DFT results

compound, space group, case, functional, remark, result
CH3N* on Al/Sc-terminated Al3Sc(111), -, -, RPBE//rev-vdW-DF2, the same calculation in rev-vdW-DF2 missed its lab check, E_f [CH4(g)/NH3(g)/H2(g) reference] 0.54 eV
"aqueous conversion of [Ta(SO4)2(OH)(H2O)3] (dodecahedral, singlet, ligand bound by 4 sulfuryl O) to [Ta(HSO4)(SO4)(OH)2(H2O)2] (pentagonal bipyramidal, singlet, ligand bound by 3 sulfuryl O, protonated at sulfuryl O)", -, "balanced by liquid water; ligand, in any protonation state: sulfate", r2SCAN-D4/SMD//B3LYP-D4 with no outer waters, not checked against measurements, ΔG° at 25 °C 5.7 kJ mol⁻¹
clean Si0.5Ge0.5(001)-(2×1) surface, -, "reaction AsH3(g) → AsH2* + H* (dissociative adsorption) at the two atoms of one dimer (bare Si and bare Si), surface supercell of 2.46 nm²", r2SCAN+rVV10, one random arrangement of the alloy, As-Si bond length of the newly formed bond in the product 2.38 angstrom; H-Si bond length of the newly formed bond in the product 1.49 angstrom
gas-phase reaction HfF4(py) → HfF4 + pyridine, -, py: pyridine, ωB97M-V//PBE0-D3(BJ), not checked against measurements, bond strength as the dissociation enthalpy at T = 298 K 108.9 kJ mol⁻¹; G(products) − G(reactants) at 298 K and 1 bar 65 kJ mol⁻¹; G(products) − G(reactants) at 500 K and 1 bar 34 kJ mol⁻¹; G(products) − G(reactants) at 700 K and 1 bar 2 kJ mol⁻¹
CuAu-I Ga0.5Al0.5As, -, "substitutional boron impurity at the arsenic site, atomically ordered alloy, each species in equilibrium with its pure elemental phase", HSE06, not checked against measurements, "energy of defect formation with the Fermi level at the gap centre 2.83 eV; stable charge state q at midgap EF -2 e; formation energy (charge 0, Fermi level at VBM) 3.84 eV; formation energy (charge -1, Fermi level at VBM) 4.12 eV; formation energy (charge -2, Fermi level at VBM) 4.67 eV"
removal of one sulfur atom from an isolated MoSF2 molecule to leave MoF2, -, -, PBE0-D3(BJ)//ωB97X-D3(BJ), not checked against measurements, bond dissociation energy at 0 K 4.58 eV
"Al-terminated C15 Al2Y(111) with a flat, clean surface", -, "cut with its top layer 1.70 Å above the next (Y) layer, primitive surface cell", PBEsol + Boltzmann transport, the same calculation in r2SCAN missed its lab check on pure metals, "1 − p, with p the Fuchs specularity parameter (0 for specular reflection) 0.510; Δρ·d per surface, thick-film limit 15.87 μΩ cm nm; 1 - p, unrelaxed (0 for a specular surface) 0.505; excess resistivity × film thickness per surface, thick-film limit, assuming completely diffuse surface scattering 31.09 μΩ cm nm"
polar o-ZrO2 with 6.25% of the cations replaced by Gd and 1.56% of the O sites left vacant as compensation, -, "epitaxially strained to the (111) plane of the polar phase at 0% biaxial strain, in its own lowest-energy orientation, single Zr30Gd2O63 SQS", PBEsol, not checked against measurements, energy relative to the polar orthorhombic Pca2_1 film -0.3 meV per formula unit
ScF3 (bulk), Pm-3m, etch reaction ScF3(s) + 2 HBr(g) → ScFBr2(g) + 2 HF(g), r2SCAN+rVV10, -, "overall reaction energy, normalized per atom removed 3.92 eV"
Σ59 (7-13)[11-2] symmetric tilt grain boundary in CsCl-type IrAl, -, -, r²SCAN, -, "largest interstitial void radius, measured to the nearest nucleus 2.22 angstrom"
monoclinic HfO2, -, "substitutional carbon impurity at the oxygen site adjacent to a substitutional carbon impurity at the oxygen site, 0 charge state, on two oxygen sites, the first with 4 hafnium neighbors at 2.14–2.25 Å, the second with 3 at 2.04–2.14 Å", r²SCAN, -, "average partial charge from Bader analysis of 2 hafnium atoms 3.1 Å away from the defect center 2.61 e; average partial charge from Bader analysis of 2 oxygen atoms 3.2 Å away from the defect center -1.29 e; O QTAIM charge (single atom, 3.3 Å from the defect centre, lower-valued of 2 site types there) -1.36 e; net Bader charge of one oxygen atom located 3.3 Å from the center of the defect, for the higher-valued of 2 kinds of site there -1.30 e; q_Bader(O) for one atom 3.5 Å from the defect center -1.29 e; q_Bader(O) for one atom 4.0 Å from the defect center -1.35 e"
amorphous Ga2O3, -, "Ga atom (bonded to 5 O; 3.77 Å from the defect) at an O vacancy holding one H (charge -1; as H on metal; the missing O was bonded to 3 Ga; nearest metals Ga at 1.3 Å, Ga at 1.8 Å, Ga at 2.5 Å, Ga at 3.0 Å and Ga at 3.1 Å)", r²SCAN, "not checked against measurements; a learned potential made the glass; metals trap two of the electrons, and in HSE06 such forms are almost never as stable as charge +1; without the cell's charged background, about 0.2 eV higher per unit of positive charge; with the core hole its sign may differ", "initial-state Ga 1s binding energy relative to the average for gallium in the defect-free film 0.41 eV; Ga 1s binding energy shift without final-state effects, relative to the same atom in the absence of the defect 0.39 eV"
α-quartz SiO2(0001) surface with a geminal silanol density of 9.7 nm⁻², -, "ordered monolayer of the aminosilane C6H17NSi (O-H* + R-SiMe2(NMe2) → O-SiMe2R* + HNMe2, R = ethyl), molecules packed at 3.25 per nm², 2 to a cell", optB88-vdW on rev-vdW-DF2 geometries, not checked against measurements, reaction energy per molecule relative to the uncoated surface and gas-phase molecules (negative = favorable) -0.57 eV
one Cs atom on free-standing monolayer 1H-WSe2 with one W vacancy, -, -, rev-vdW-DF2 on r2SCAN+rVV10 geometries, not checked against measurements, "penetration barrier from above, relative to the landing site 4.82 eV; Ea for penetration of the sheet from below, from the landing site 4.82 eV"
oxygen vacancy in amorphous In–Ga–Zn–O (In:Ga:Zn = 1:1:2), -, "Fermi energy at EC, chemical potential set by ½O2", HSE06 (relaxed in HSE06), a learned potential made the glass; not checked against measurements, "σ(E_f) at the most stable site across samples, q = +2 0.25 eV; σ(E_f) at the most stable site across samples, q = 0 0.18 eV"
beta-Si3N4, -, "substitutional tantalum impurity at the silicon site, defect charge +1, conc. 1E20 cm-3, w/o free-carrier scattering, directional avg.", r2SCAN + T-matrix and Boltzmann transport, this method missed its lab check on dopants that give free carriers; the defect's scattering is probably a little low; this method makes the pure crystal's conductivity far too high, 300 K thermal resistivity rise due to defects 12 m K/kW
polar o-Hf0.5Zr0.5O2 with 18.8% of the cations replaced by Gd and 4.69% of the O sites left vacant as compensation, -, "zero external stress, random alloy modelled by one Hf13Zr13Gd6O61 SQS", r2SCAN+rVV10, not checked against measurements; the polar phase is strongly distorted; a more distorted form of the stress-free polar phase is lower, mean high-frequency relative permittivity 4.70
perovskite modification of LaScO3, -, "(001) layer biaxially strained by -1%, P21/m space group", r2SCAN+rVV10, not checked against measurements, energy cost of straining the stress-free cell 12.4 meV per formula unit; average in-plane stress σ_avg (> 0 for tension) -3.1 GPa
the gas-phase dissociative electron attachment e⁻ + HfCpCl → HfCl⁻ + Cp, -, -, PBE0-D3(BJ)//ωB97X-D3(BJ), not checked against measurements; a ground state's spin is unsure, thermochemical threshold at 0 K 4.19 eV
SiI2 adsorbed on the Si-terminated Mo5Si3(110) surface, -, -, detailed balance with unit sticking on optB88-vdW//rev-vdW-DF2, the same calculation in rev-vdW-DF2 missed its lab check on binding energies, log10 of the desorption rate constant in s⁻¹ at 200 °C -11.6; log10 of the desorption rate constant in s⁻¹ at 300 °C -6.6; log10 of the desorption rate constant in s⁻¹ at 400 °C -3.1
AlCl3 on an otherwise clean Pt(111) surface, -, "not dissociated, surface concentration 0.94E14 cm-2", rev-vdW-DF2, the same calculation in r2SCAN+rVV10 missed its lab check, E_ads (vs. ½ Al2Cl6) -1.16 eV
gaseous IrI, -, name: iridium monoiodide, r2SCAN-D4//ωB97X-D3(BJ), not checked against measurements, vertical ionisation energy (VIE) 8.39 eV
reaction of [MoO2(C6H5O2)(OH)(H2O)] with C6H6O2 in water to give [MoO2(C6H5O2)2] and 2 H2O, -, "ligand, in any protonation state: catecholate", ωB97M-V/SMD//B3LYP-D4 with no outer waters, "not checked against measurements, and ωB97M-V/SMD's mean absolute error on binding constants is 8.1 log units", log K at 25 °C 0.4; standard Gibbs free energy of reaction at 25 °C -2.1 kJ mol⁻¹
amorphous-phase InGaZnO4, -, "O atom (bonded to 3 In; 3.44 Å from the defect) at an O vacancy (charge 0; the missing O was bonded to 3 In and 1 Zn; nearest metals Zn at 1.6 Å, In at 1.6 Å, In at 2.3 Å, In at 2.5 Å and Ga at 3.6 Å)", r²SCAN, not checked against measurements; a learned potential made the glass; with the core hole its sign may differ, "initial-state O 1s binding energy relative to the average for oxygen in the defect-free film -0.39 eV; O 1s binding energy shift without final-state effects, relative to the same atom in the absence of the defect 0.03 eV"
"(Nd, Ta) co-doped rutile TiO2 with 1 Nd and 1 Ta on Ti sites in 8 formula units", -, "lowest-energy config. found, stress = 0, SG P1, ideal rutile axes, a ≤ b", PBEsol, not checked against measurements; functionals give different forms of the rutile cell; undoped rutile TiO2 comes out much too soft; includes local shifts around the defects, mean polar off-centring of titanium along the a axis 0.090 angstrom; average Ti polar off-centering along b 0.097 angstrom; polar displacement parallel to c averaged over titanium sites 0.039 angstrom
wurtzite-type GaN with calcium substituted on 8.33% and hafnium on 8.33% of the cation sites, -, "zero external stress, random alloy modelled by one Ga40Ca4Hf4N48 SQS, no domain walls", r2SCAN+rVV10, -, "frozen-ion piezoelectric constant e33 -0.84 C m⁻²; ionic contribution to the piezoelectric coefficient e33 1.96 C m⁻²; elastic stiffness coefficient C33, clamped-ion contribution 405 GPa"
trigonal Te, #152, substitutional sulfur atom, r2SCAN+rVV10 with HSE06 band edges, this method missed its lab check, single stable charge state of the dopant 0.00 e
polar o-HfO2 with 3.12% of the cations replaced by Ba and 1.56% of the O sites left vacant as compensation, -, "epitaxially strained to the (111) plane of the polar phase at +3% biaxial strain, in its own lowest-energy orientation, single Hf31BaO63 SQS", PBEsol, not checked against measurements, "shortest axis of the pseudocubic unit cell 5.086 angstrom; median of the three pseudocubic lattice parameters 5.115 angstrom; max(apc, bpc, cpc) 5.322 angstrom"
gas-phase dissociative ionization e⁻ + TiCl3(NHtBu) → TiCl2(NHtBu) + Cl⁺ + 2 e⁻, -, -, ωB97M-V//ωB97X-D3(BJ), not checked against measurements, thermochemical threshold at 0 K 16.90 eV
aqueous oxidation of the Si-Si bond of Si(OH)3-SiH3 (a cluster model of silicon) by H2O2 with H3O⁺, -, "3 additional explicit water molecules, 1 M preassociated etchant, stepwise oxidation", r2SCAN-D4/SMD//B3LYP-D4, this method missed its lab check; the change with temperature is unreliable, "log10 k (Eyring, per bond, k in s⁻¹, 80 °C, 1 M preassociated etchant) 2.5"
W(110) (clean surface), -, "reaction HfCp(NMe2)3 → C11H22HfN3* + H* (by C-H scission; HfCp(NMe2)3 = (cyclopentadienyl)tris(dimethylamido)hafnium) at a full inhibitor layer of benzaldehyde (bound by benzaldehyde → C7H5O* + ½ H2; 2.0 per nm²), less one molecule per cell,, supercell area of 1.48 nm²", optB88-vdW//r2SCAN+rVV10, not checked against measurements, energy change of reaction from isolated reactants to adsorbed products -2.43 eV
gaseous Ru(dmbd)(CO)2⁻, -, "doublet, anion of: dicarbonyl(2,3-dimethylbutadiene)ruthenium", ωB97X-D3(BJ), -, "Hirshfeld partial charge on ruthenium 0.18 e; Hirshfeld charge on the 2,3-dimethylbutadiene ligand -0.60 e; net charge on each carbonyl ligand from Hirshfeld population analysis -0.28 e; Hirshfeld ρs(Ru) 0.56; Hirshfeld spin population on the 2,3-dimethylbutadiene ligand 0.17; spin population of each coordinated CO from Hirshfeld analysis 0.13"